Simulation summary

rev-vdW-DF2 predicts that Ti(HF)NF adsorbed on N/Ti-terminated TiN(100) (remark: some starts fell apart, so it may be short-lived) has an intra-adsorbate Ti–N bond length of 1.77 angstrom.